{"formula": "InZn₃Hf₄", "sg": "Pmmm, No. 47", "xc": "r2SCAN meta-GGA", "average Hf Bader charge [e]": 0.93, "average Zn Bader charge [e]": -0.90, "average In Bader charge [e]": -1.04}